DFT results

Compound & Symmetry & System & Method & Remark & Result & measured \\
\hline
FePtZnCu & I-4m2 & - & vdW-DF2 & - & computed energy gap 0.00 eV & - \\
YAu$_{4}$Hg$_{2}$ & I4/mmm & - & r2SCAN & - & average volume per atom 20.5 Å³/atom & - \\
LiAlSiGeO$_{6}$ & P2 & +0.5% biaxial strain parallel to (010) & HSE06 & - & computed energy gap 6.27 eV & - \\
CrV$_{2}$WN$_{4}$ & P3m1 & P3m1 site ordering, fraction of unlike pairs = 14% & MS0 & - & computed energy gap 0.00 eV & - \\
VAu$_{4}$ & C2/m & - & WC & - & magnetic moment 0.00 Bohr magnetons per atom & VAu4 (phase not stated): saturation moment per atom = 0.166 μB (4.2 K, at 44 kOe, ordered by annealing under compression) \\
Al$_{3}$NO$_{7}$ & R3m & - & PBEsol+D3(BJ) & - & average volume per atom 10.2 Å³/atom & - \\
C$_{34}$H$_{20}$F$_{4}$O$_{2}$ & P-1 & at 3 GPa & HISS & doubtful & direction-averaged hole mass m$_{h}$ (harmonic mean) 1.468 m₀ & - \\
CrRu$_{3}$ & Pm-3m & +0.8% [001] uniaxial strain & PBEsol & - & N(E) within ~0.2 eV of E$_{F}$ 1.060 states/eV per atom; ⟨v$_{F}$⟩ 4.425 10⁵ m/s; E$_{strained}$ − E$_{unstrained}$ 0.877 meV atom⁻¹; σ (uniaxial, tension positive) 2.546 GPa & - \\